G0W0@r2SCAN run on Bi2 Co1 Ti6 in P-62m, start: r²SCAN finished: G0W0 quasiparticle lifetime of electrons 2 eV above the Fermi level = 3.5 fs, mean free path for inelastic scattering of 2 eV electrons at the G0W0 level = 0.5 nm, G0W0 hole lifetime at 2 eV = 4.2 fs, G0W0 hole inelastic mean free path at 2 eV = 0.8 nm, mean free path for inelastic scattering of 5 eV electrons at the G0W0 level = 0.3 nm
G0W0@r2SCAN run on Ge2 Pd1 in Fm-3m finished: G0W0 quasiparticle lifetime of electrons 2 eV above the Fermi level = 8.1 fs, mean free path for inelastic scattering of 2 eV electrons at the G0W0 level = 7.3 nm, mean free path for inelastic scattering of 5 eV electrons at the G0W0 level = 2.9 nm, G0W0 hole lifetime at 2 eV = 11.9 fs, G0W0 hole inelastic mean free path at 2 eV = 8.7 nm
G0W0@r2SCAN run on C1 Lu2 N1 in R-3m finished: G0W0 quasiparticle lifetime of electrons 2 eV above the Fermi level = 6.3 fs, mean free path for inelastic scattering of 2 eV electrons at the G0W0 level = 5.9 nm, mean free path for inelastic scattering of 5 eV electrons at the G0W0 level = 2.2 nm, G0W0 hole lifetime at 2 eV = 3.0 fs, G0W0 hole inelastic mean free path at 2 eV = 0.5 nm
G0W0@r2SCAN run on Au1 Ca4 Te3 in Pm-3m, start: r²SCAN finished: G0W0 quasiparticle lifetime of electrons 2 eV above the Fermi level = 3.6 fs, mean free path for inelastic scattering of 2 eV electrons at the G0W0 level = 1.9 nm, mean free path for inelastic scattering of 5 eV electrons at the G0W0 level = 0.7 nm
G0W0@r2SCAN run on Cu3GaSe4 in Pmn21, start: r²SCAN finished: G0W0 quasiparticle lifetime of electrons 2 eV above the Fermi level = 23.8 fs, mean free path for inelastic scattering of 2 eV electrons at the G0W0 level = 5.0 nm, G0W0 hole lifetime at 2 eV = 1.4 fs, G0W0 hole inelastic mean free path at 2 eV = 0.1 nm, mean free path for inelastic scattering of 5 eV electrons at the G0W0 level = 1.1 nm
G0W0@r2SCAN run on In3 S4 in Cmmm, start: r²SCAN finished: G0W0 quasiparticle lifetime of electrons 2 eV above the Fermi level = 8.5 fs, mean free path for inelastic scattering of 2 eV electrons at the G0W0 level = 3.7 nm, G0W0 hole lifetime at 2 eV = 21.1 fs, G0W0 hole inelastic mean free path at 2 eV = 5.5 nm, mean free path for inelastic scattering of 5 eV electrons at the G0W0 level = 1.6 nm
G0W0@r2SCAN run on Mg1 N4 Ti3 in Cmmm finished: G0W0 quasiparticle lifetime of electrons 2 eV above the Fermi level = 2.6 fs, mean free path for inelastic scattering of 2 eV electrons at the G0W0 level = 0.5 nm, mean free path for inelastic scattering of 5 eV electrons at the G0W0 level = 0.3 nm, G0W0 hole lifetime at 2 eV = 9.3 fs, G0W0 hole inelastic mean free path at 2 eV = 3.9 nm
G0W0@r2SCAN run on Sc2NS in Fd-3m finished: G0W0 quasiparticle lifetime of electrons 2 eV above the Fermi level = 4.2 fs, mean free path for inelastic scattering of 2 eV electrons at the G0W0 level = 0.8 nm, mean free path for inelastic scattering of 5 eV electrons at the G0W0 level = 0.4 nm
G0W0@r2SCAN run on Bi1 Sb4 Sn2 in R-3m, start: r²SCAN finished: G0W0 quasiparticle lifetime of electrons 2 eV above the Fermi level = 11.3 fs, mean free path for inelastic scattering of 2 eV electrons at the G0W0 level = 15.3 nm, G0W0 hole lifetime at 2 eV = 7.2 fs, G0W0 hole inelastic mean free path at 2 eV = 7.6 nm, mean free path for inelastic scattering of 5 eV electrons at the G0W0 level = 2.6 nm
G0W0@r2SCAN run on Ir1 Pt2 Se4 in R-3m, start: r²SCAN finished: G0W0 quasiparticle lifetime of electrons 2 eV above the Fermi level = 6.8 fs, mean free path for inelastic scattering of 2 eV electrons at the G0W0 level = 2.2 nm, G0W0 hole lifetime at 2 eV = 4.3 fs, G0W0 hole inelastic mean free path at 2 eV = 1.0 nm, mean free path for inelastic scattering of 5 eV electrons at the G0W0 level = 1.0 nm
G0W0@r2SCAN run on Al2 Ga3 In1 in P4/mmm, start: r²SCAN finished: G0W0 quasiparticle lifetime of electrons 2 eV above the Fermi level = 15.1 fs, mean free path for inelastic scattering of 2 eV electrons at the G0W0 level = 22.5 nm, G0W0 hole lifetime at 2 eV = 10.7 fs, G0W0 hole inelastic mean free path at 2 eV = 14.6 nm, mean free path for inelastic scattering of 5 eV electrons at the G0W0 level = 4.4 nm
G0W0@r2SCAN run on Ge2 Pt1 in Fm-3m finished: G0W0 quasiparticle lifetime of electrons 2 eV above the Fermi level = 8.4 fs, mean free path for inelastic scattering of 2 eV electrons at the G0W0 level = 7.1 nm, mean free path for inelastic scattering of 5 eV electrons at the G0W0 level = 2.8 nm, G0W0 hole lifetime at 2 eV = 11.4 fs, G0W0 hole inelastic mean free path at 2 eV = 8.4 nm